First-principles data

[HSE06] AgAlTeSe (I212121) (remark: doubtful: it includes the strain energy of another functional's geometry): mixing energy relative to AgAlTe2 and AgAlSe2 in the I-42d structure = 14.47 meV per atom